Computed values

| Compound | Symmetry | Method | Remark | Formation energy per atom [eV per atom] |
|---|---|---|---|---|
| Al3AsSb2 | P-4m2 | PET-OMAD-S (machine-learned potential) | - | -0.20 |
| intermetallic Sr2PdCu | R3m | r2SCAN | - | -0.36 |
| intermetallic LaPt3Cu2 | P6/mmm | r2SCAN | - | -0.75 |
| In4AlAs5 | I-4 | HSE06 | - | -0.42 |
| strontium zinc oxide (Sr3ZnO) | Pm-3m | SCAN | - | -1.22 |
| Al3Hf2Ir3Mg3Zr | Imm2 | r2SCAN | - | -0.71 |
| tantalum titanium nitride (TaTi2N3) | P31m | r2SCAN | - | -1.27 |
| Al7NP6 | I-4m2 | r2SCAN+rVV10 | - | -0.74 |
| SrIn5 | P6/mmm | HSE06 | - | -0.26 |
| ZrPdTe4 | P-3m1 | OFR2 | - | -0.65 |
| barium vanadium fluoride (BaV2F6) | P-31m | HSE06 | not the ground state | -3.50 |
| AgLa2LiO2Se2 | P-4m2 | r2SCAN+D3(BJ)-ATM | - | -2.48 |